First-principles data

* GeH4 on the bare (110) surface of rutile TiO2, not dissociated, surface concentration 0.87E14 cm-2: r2SCAN+rVV10 (remark: at best metastable, as a reacted form is lower in r2SCAN+rVV10) shortest bond from adsorbate H to surface Ti 2.41 Å, largest adsorption-induced change in Ge-H bond length 0.018 Å